DFT results

Task: estimate the ωB97X-D3(BJ) result for the gas-phase abstraction Rh(MeCp)(chd) + OH → Rh(cyclo[CH2CHCHCHCHCH])(MeCp) + H2O (chd: 1,3-cyclohexadiene).
Answer: Hirshfeld charge on the Rh in the first product 0.30 e, O-H distance (new bond in the second product) 0.96 Å, O-H Mayer bond order (new bond in the second product) 1.00 and Hirshfeld charge on the O in the second product -0.33 e